crystal & case & theory & remark & IR intensity per cell with the field normal to the surface [km/mol] \\
\hline
hydroxylated α-cristobalite SiO$_{2}$(101) (single silanols, 4.9 OH/nm²) & band of the Si-O stretch of O bonded to Si and Ta (mixed with the motion of the slab's own bonds; one mode per cell) at the reacting site before the step Ta-O-H* + HfCl4 → Ta-O-HfCl3* + HCl (earlier: TaCl5 binds at O-H and loses Cl as HCl, then H2O replaces the grafted group's Cl with OH, releasing HCl (four times)), simulation cell of 1.6 nm² & rev-vdW-DF2 & not checked against measurements & 410 \\